Calculated properties

bare Cu(111) surface, reaction Hf(NMe2)4 → C8H23HfN4* + H* (by C-H scission; Hf(NMe2)4 = tetrakis(dimethylamido)hafnium) at a full inhibitor layer of methanesulfonic acid (bound by MeSO3H → CH3SO3* + ½ H2; 5.4 per nm²), less one molecule per cell,, 1.48 nm² cell, gas at 10 Pa / transition-state theory on r2SCAN+rVV10 (remark: not checked against measurements; an unconfirmed saddle; assumes that the H is carried off; the inhibitors move aside, over an unknown barrier; the reference layer relaxed to a lower form; with estimated vibrations) / log10 of the net rate per site in s⁻¹, ignoring competing reactions (150 °C) 3.9 / log10 of the net rate per site in s⁻¹, ignoring competing reactions (250 °C) 2.5 / log10 of the net rate per site in s⁻¹, ignoring competing reactions (350 °C) 1.3
an isolated pair of neutral C and Fe atoms, lowest electronic state found, relative to the separate atoms / scalar-relativistic ωB97M-V (remark: not checked against measurements) / interaction energy (0.35 Å apart) 898.8 eV / interaction energy (0.4 Å apart) 643.5 eV / interaction energy (0.45 Å apart) 468.6 eV / interaction energy (0.5 Å apart) 341.3 eV / interaction energy (0.6 Å apart) 180.1 eV / interaction energy (0.7 Å apart) 94.55 eV
diamond cubic silicon (space group No. 227), W(i), charge +1, spin 1/2, about C3v symmetry, nucleus: Si with 4 Si at 2.35 to 2.37 Å, 5.93 Å from the atom with the most spin, mean of 3 alike / PBEsol on HSE06 geometries (remark: sensitive to the k-mesh; the isotropic part lacks core polarization) / isotropic ²⁹Si hyperfine coupling a -5.50 MHz / axial ²⁹Si hyperfine coupling b (A∥ = a + 2b) -1.18 MHz
gas-phase reaction InMe2(dmp) + NH3 → InMe(NH2)(dmp) + CH4, dmp: 3-dimethylaminopropyl / PBE0-D3(BJ) (remark: not checked against measurements; the barrier from the reactants' complex may be much higher) / activation enthalpy at 298 K (one step, from separated reactants) 86.8 kJ/mol / activation entropy at 298 K and 1 bar (one step, from separated reactants) -149 J/(mol K)
F-adsorbed NiSi(010) (10.6 atoms/nm² on the bare surface, Pnma setting with b shortest), removal of one surface atom as NiF2(g), 1.13 nm² cell / r2SCAN+rVV10 (remark: not checked against measurements; a rebuilt layer, which a real surface needn't reach; an upper bound; the starting surface has a lower form) / removal energy (at the easiest site found, with any ligands taken from the surface) 5.15 eV
N_O in amorphous In-Ga-Zn-O (In:Ga:Zn = 3:2:1), at an O site originally bonded to Ga at 2.00 Å, In at 2.15 Å, In at 2.17 Å, In at 2.23 Å / r2SCAN meta-GGA (remark: a learned potential made the glass; not checked against measurements, and a related check on crystals missed; one site in one model) / transition level above valence band (+1/-1) 0.45 eV
In5Y3 (space group No. 63), r2SCAN structure, axes b < a < c / DFT (PBEsol) / ballistic conductance per area (across the (111) plane) 0.315 ×10¹⁵ S/m²
isolated system of one neutral oxygen atom and one neutral xenon atom, lowest electronic state found, relative to the separate atoms / scalar-relativistic r2SCAN (remark: not checked against measurements) / interaction energy (0.2 Å apart) 7904.7 eV / interaction energy (0.25 Å apart) 4873.1 eV / interaction energy (0.3 Å apart) 3217.6 eV / interaction energy (0.35 Å apart) 2243.0 eV / interaction energy (0.4 Å apart) 1612.6 eV / interaction energy (0.45 Å apart) 1173.8 eV
reaction RuH(PF3)* → RuH* + PF3* on Ru/Si-terminated CsCl-type RuSi(110) / optB88-vdW//rev-vdW-DF2 (remark: this method puts whole depositions too far uphill) / reaction energy (each species adsorbed separately) 0.38 eV
amorphous oxide with a metal composition of In:Ga:Zn = 1:1:2, Zn atom (neighbours O at 1.84, 1.92 and 1.95 Å; nearest metal In at 2.89 Å; 2.16 Å from the defect) at an O vacancy (charge +1; the missing O was bonded to 1 In, 1 Ga and 2 Zn; nearest metals Ga at 1.7 Å, Zn at 2.2 Å, In at 2.4 Å, Zn at 2.9 Å and Ga at 3.2 Å) / HSE06 on r2SCAN geometries (remark: not checked against measurements; a learned potential made the glass; the isotropic part lacks core polarization; this form is never the stable one in HSE06) / isotropic ⁶⁷Zn hyperfine coupling 31.0 MHz / principal ⁶⁷Zn hyperfine value (smallest in size) 25.2 MHz / principal ⁶⁷Zn hyperfine value (middle in size) 26.9 MHz / principal ⁶⁷Zn hyperfine value (largest in size) 40.8 MHz
the gas-phase reaction TaH → Ta + H / a collision-limit estimate on ωB97M-V//PBE0-D3(BJ) (remark: not checked against measurements; spin-orbit coupling is treated only roughly; a ground state's spin is unsure) / log10 of an upper bound on the high-pressure rate constant in s⁻¹ (200 °C) -9.3 / log10 of an upper bound on the high-pressure rate constant in s⁻¹ (300 °C) -5.1 / log10 of an upper bound on the high-pressure rate constant in s⁻¹ (400 °C) -2.1
MoF6 on Si0.5Ge0.5(100)-(2×1):H, one H on every dimer atom, coverage 0.82 per nm², reacted: split into MoF4 (on Si) and 2 × F (on Si), 2 Mo-F bonds opened / rev-vdW-DF2//r2SCAN+rVV10 (remark: not checked against measurements; one random arrangement of the alloy; other products may be lower) / reactive adsorption energy from the gas (negative if exothermic) -1.12 eV
amorphous SiO2 slab bearing 4.1 OH per square nanometer of surface, band of the symmetric C-H stretch of CH3 bonded to C (mixed with the antisymmetric C-H stretch of CH3 bonded to N; one mode per cell) at the reacting site after the step O-H* + O-Hf(NEtMe)3* → (O)2Hf(NEtMe)2* + HNEtMe (earlier: Hf(NEtMe)4 binds at O-H and loses NEtMe as HNEtMe), 1.5 nm² cell / DFT (PBEsol) (remark: not checked against measurements; one small patch, and a learned potential made the glass; the product may have lower forms; rough, from few k-points) / infrared intensity (per cell, summed over both in-plane directions) 21 km/mol
Co_Se point defect in suspended monolayer 2H-MoSe2 / dielectric-dependent range-separated hybrid r2SCAN (remark: such values missed their lab check) / transition level above valence band (+1/0) 0.81 eV / transition level below conduction band (+1/0) 1.63 eV / transition level relative to the vacuum level (+1/0) -5.18 eV / transition level above valence band (0/-1) 1.91 eV / transition level below conduction band (0/-1) 0.52 eV / transition level relative to the vacuum level (0/-1) -4.07 eV
the aqueous cleavage of the Si-Si bond of Si(OH)F2-SiH3 (a cluster model of silicon) by HF, 3 further explicit waters, etchant at 1 mol/L, associative path / ωB97M-V/SMD//B3LYP-D4 (remark: this method missed its lab check) / electronic energy of the product complex relative to the separated reactants -149.7 kJ/mol
gas-phase dissociative electron attachment e⁻ + SnMe(NMe2)3 → SnMe(NMe2)2 + NMe2⁻ / r2SCAN-D4//ωB97X-D3(BJ) (remark: not checked against measurements) / thermochemical threshold energy at 0 K 1.69 eV
N_O in amorphous In-Ga-Zn-O (In:Ga:Zn = 2:1:1), at an O site originally bonded to In at 2.10 Å, In at 2.17 Å, In at 2.19 Å, In at 2.38 Å / HSE06 hybrid DFT (remark: a learned potential made the glass; not checked against measurements, and a related check on crystals missed; the RPA puts such levels lower in energy; one site in one model; includes a lasting rearrangement of the glass) / transition level below conduction band (+1/-1) 1.04 eV
Gd-substituted wurtzite Ga0.75Sc0.25N (16.7% cation-site substitution), stress-free, one quasi-random Ga28Sc12Gd8N48 cell, single domain / DFT (PBEsol) (remark: the same calculation in r2SCAN+rVV10 missed its lab check) / piezoelectric constant d33 23.1 pm/V / piezoelectric constant d31 -9.1 pm/V / piezoelectric constant d15 -4.4 pm/V / piezoelectric constant d33,f of a clamped film (along c) 11.65 pm/V
CuAl (space group C2/m), off-center F on Al's site, the 4i Al site whose nearest neighbor is Cu at 2.43 Å, cell with β = 125° / RPBE (remark: not checked against measurements) / formation energy relative to that of F's most stable site (extreme Cu-rich limit, where a native defect costs no energy) 0.65 eV / formation energy relative to that of F's most stable site (extreme Al-rich limit, where a native defect costs no energy) 1.44 eV / formation energy relative to that of F's most stable site (chemical potentials midway between their two extremes) 1.04 eV
indium gallium zinc oxide (space group No. 160), La(Ga), ordered model, neutral, 1e20 defects/cm³ / HSE06 (partly with r2SCAN force constants) + T-matrix and Boltzmann transport (remark: the same calculation in r2SCAN missed its lab check; the real, disordered material conducts heat much less well) / mean phonon-defect scattering rate from the force-constant change alone (0.5 THz) 0.012 ns⁻¹ / mean phonon-defect scattering rate from the force-constant change alone (1 THz) 0.22 ns⁻¹ / mean phonon-defect scattering rate from the force-constant change alone (1.5 THz) 1.6 ns⁻¹ / mean phonon-defect scattering rate from the force-constant change alone (2 THz) 39 ns⁻¹ / mean phonon-defect scattering rate from the force-constant change alone (3 THz) 66 ns⁻¹ / mean phonon-defect scattering rate from the force-constant change alone (4 THz) 53 ns⁻¹
β-Si3N4(0001) with 6.0 OH and 6.0 NH per nm², etch step (*N)2(*NH)SiF + HF(g) + HF(g) → (*N)2SiF2···*NH2 + HF(g) (HF adding across the Si-N back bond (to *NH), with a second HF as the proton's relay), 1.50 nm² cell / transition-state theory on r2SCAN+rVV10 (remark: this method missed its lab check on barriers; a higher saddle may lie on the way; the products lie above the transition state; the surface is metastable, as it has a lower form) / log10 of the rate constant of crossing the barrier in s⁻¹ (from the adsorbed state, 25 °C) -0.1 / log10 of the rate constant of crossing the barrier in s⁻¹ (from the adsorbed state, 250 °C) 4.8 / log10 of the rate constant of crossing the barrier in s⁻¹ (from the adsorbed state, 600 °C) 7.4
GaP (space group F-43m), Sn on P's site at the coherent twin boundary on (111), a rotation twin, charge -1 / HSE06 on r2SCAN geometries (VASP) (remark: not checked against measurements; uncertain by about 0.005 eV from the potential step across the fault) / segregation energy (on the site nearest the fault plane, negative if bound, from the side of the polar fault on which the guest's energy is lower) -0.026 eV
the gas-phase dissociative electron attachment e⁻ + Cr(acac)2 → Cr(acac) + acac⁻, acac: acetylacetonato / ωB97M-V//ωB97X-D3(BJ) (remark: not checked against measurements) / thermochemical threshold energy at 0 K 2.67 eV
reaction CH3CH2C* → CH3CHC* + H* on Si-terminated ZrSi2(021) (axes c < a < b) / rev-vdW-DF2 (remark: this method missed its lab check) / activation barrier from the adsorbed reactant 0.79 eV